PBE+D4 run on BaAlGaO3F2 (P-62c) finished: calculated bandgap = 4.2 eV
r2SCAN run on NaPt3B (P6/mmm) finished: calculated bandgap = 0.0 eV
LDA run on trigonal Al2NP (No. 156), lattice fixed to that of Ga2NP finished: calculated bandgap = 0.0 eV
PBEsol run on Cu2ZnSnS4 (I-42m) (remark: doubtful: the gap is so narrow that the bands may be crossed or inverted) finished: calculated bandgap = 0.0 eV
MS2 run on hexagonal MoReS2Te2 (No. 187) finished: calculated bandgap = 0.0 eV
PBEsol run on tetragonal PtPdGa2 (No. 123) finished: calculated bandgap = 0.0 eV
HSE06 run on tetragonal perovskite PbTiO3 finished: calculated bandgap = 3.2 eV
PBE run on rhombohedral Mo2PS2 (No. 166), pressurized to 6 GPa finished: calculated bandgap = 0.0 eV
PBE run on tetragonal CoNiSi4 (No. 123), -2.4% [100] uniaxial strain, lateral dimensions fixed finished: calculated bandgap = 0.0 eV
PBEsol run on cubic LiMnF3 (No. 221) finished: calculated bandgap = 0.9 eV
PBE run on AlIn3Sb2Bi2 (Fmm2), +2% uniaxial strain along [010], other dimensions held finished: calculated bandgap = 0.0 eV
PBE run on SnO, sheet finished: calculated bandgap = 3.1 eV